Calculated properties

DFT-r2SCAN run on H-terminated diamond(001) covered by TaSi₂ finished: specific interfacial energy = 2.11 J/m^2